DFT results

We ran HSE06 on r²SCAN geometries on an O atom (bonded to 4 Zn; 2.64 Å from the defect) at an O vacancy holding one H (charge -1; as H on metal; the missing O was bonded to 2 In and 1 Zn; nearest metals In at 2.1 Å, In at 2.1 Å, Zn at 2.2 Å, Zn at 2.7 Å and Zn at 3.6 Å) in amorphous InGaZnO4 of low density (4.75 g/cm³) (remark: such values missed their lab check; a learned potential made the glass; metals trap two of the electrons, and in HSE06 such forms are almost never as stable as charge +1) and found that its C_Q(¹⁷O) is -3.01 MHz.